DFT results

Fe$_2$Se$_5$ in Cmm2 / r2SCAN linear response, Monte Carlo / Néel temperature by linear response: 462 K
CrRh$_2$O$_4$ in I4$_1$/amd / r2SCAN+U / largest atomic moment: 3.02 μB / magnetisation: 0.00 T / lead of parallel spins over the best other order: -16.7 meV per magnetic atom
LaAuO$_2$ in R-3m / r²SCAN / computed band gap: 2.9 eV
TaS$_2$Cl$_2$ in C2/m / PBE / net magnetic moment: 0.0 μB per atom